Calculated properties

transition-state theory on HSE06-D3(BJ)//r²SCAN+rVV10 gives the reaction [C2F3O2]* + HfCl4 → Cl* + [C2F3O2]HfCl3* at a full inhibitor layer of CF3COOH (bound by CF3COOH + OH* → C2O2F3* + H2O; 4.2 per nm²), less one molecule per cell, on a-HfO$_2$ with a surface OH coverage of 6.7 per nm² (1.19 nm² cell, gas at 10 Pa) (remark: not checked against measurements; an unconfirmed saddle; one patch of a glass that a learned potential made; with estimated vibrations) a log10 of the surface reaction rate constant relative to the adsorbed state, k in s⁻¹, T = 250 °C of 6.6. ωB97X-D3(BJ) predicts that the transition state of the gas-phase ligand exchange Al(C2H5)3 + AlH3 → AlH(C2H5)2 + AlH2(C2H5) (singlet path, step 2 of 2) has an aluminum–carbon distance for the bond that the reaction forms of 1.99 angstrom and a Mayer bond order of the Al–C bond formed in the reaction of 0.91. transition-state theory on rev-vdW-DF2//r²SCAN+rVV10 predicts that bis(ethylcyclopentadienyl)ruthenium adsorbed on a full inhibitor layer of methanethiol (bound by MeSH → CH3S* + ½ H2; 6.2 per nm²) on clean TiN(100) surface (1.78 nm² cell, gas at 10 Pa) (remark: not checked against measurements; with estimated vibrations) has a log10 of the fractional coverage of physisorbed or chemisorbed intact molecules in equilibrium with the gas at 250 °C, not counting reactions of -8.7. B3LYP-D4/C-PCM gives the second transition state in the aqueous cleavage of the Ge-Ge bond of GeH2F-GeH3 (a cluster model of germanium) by HF2⁻ (3 further explicit waters, etchant at 1 mol/L, associative path; at this point: Ge-F forms, Ge-Ge breaks and H transfer) a distance between the central Ge and the leaving Ge of 3.838 angstrom, an abs(ν$_{imag}$) of 100 1/cm, a Ge···F distance for the bond being formed of 2.401 angstrom and an angle of the bond being formed to the leaving-group bond of 93 degrees. r2SCAN predicts that an O atom (bonded to 3 Ga; 2.70 Å from the defect) at an O vacancy holding one H (charge +1; as H on metal; the missing O was bonded to 3 Ga; nearest metals Ga at 1.8 Å, Ga at 1.8 Å, Ga at 2.2 Å, Ga at 3.5 Å and Ga at 3.9 Å) in non-crystalline In-Ga oxide of metal composition In:Ga = 1:5 (remark: such values missed their lab check; a learned potential made the glass) has a ¹⁷O NMR quadrupolar coupling parameter C_Q of 5.08 MHz and an electric-field-gradient (EFG) asymmetry η of 0.40. r²SCAN+rVV10 gives Hf$_{0.5}$Zr$_{0.5}$O$_2$ (Pca2₁) doped with Ti at 6.25% of the cation sublattice (clamped to the polar phase's (001) plane at -3% biaxial strain, in its own lowest orientation, one quasi-random Hf15Zr15Ti2O64 cell) a volume per cation of 32.76 Å3 and an average in-plane normal stress, (σ$_1$ + σ$_2$)/2, tension positive of -4.6 GPa. transition-state theory on rev-vdW-DF2//r²SCAN+rVV10 predicts that the reaction H2 → H* + H* (dissociative adsorption) on adsorbate-free α-Al$_2$O$_3$(0001) surface (1.37 nm² cell) (remark: r2SCAN+rVV10 missed its lab check on barriers) has a log₁₀ of the rate of crossing the barrier from the gas, per free site, in s⁻¹, at p = 1 Torr and T = 100 °C of -4.3, a log₁₀ of the rate of crossing the barrier from the gas, per free site, in s⁻¹, at p = 1 Torr and T = 200 °C of -2.6, a log₁₀ of the rate of crossing the barrier from the gas, per free site, in s⁻¹, at p = 1 Torr and T = 300 °C of -1.6 and a log₁₀ of the rate of crossing the barrier from the gas, per free site, in s⁻¹, at p = 1 Torr and T = 400 °C of -0.8. r²SCAN molecular dynamics gives a recoiling N atom in Si3N4 (β-Si3N4 structure, on a threefold axis, bonded to 3 Si, 182-atom cell at 0 K, kicked along [-0.17 -0.01 0.19 -1], 70° from pointing at a bonded neighbour, on a line that passes 1.2 Å from the N atom 3.8 Å ahead, one trajectory after a recoil of 15.7 eV) an E$_{pot}$(t = 2.29 fs) − E$_{pot}$(perfect crystal) of 1.02 eV, an E$_{pot}$(t = 3.83 fs) − E$_{pot}$(perfect crystal) of 2.35 eV, an E$_{pot}$(t = 5.4 fs) − E$_{pot}$(perfect crystal) of 3.87 eV, an E$_{pot}$(t = 7.89 fs) − E$_{pot}$(perfect crystal) of 6.45 eV, an E$_{pot}$(t = 11.66 fs) − E$_{pot}$(perfect crystal) of 10.10 eV and an E$_{pot}$(t = 18.05 fs) − E$_{pot}$(perfect crystal) of 12.20 eV.